Simulation summary

DFT-PBEsol gives the (100) face of tetragonal MoCo₃Ni₄ (I4/mmm, No. 139) (5.2-Å-thick slab) a work function of 4.79 eV.
DFT-PBEsol gives tetragonal ordered Hf₂Pt₂Al₀.₅In₀.₅Sb (I4̄, No. 82) a formation energy of -0.97 eV per atom.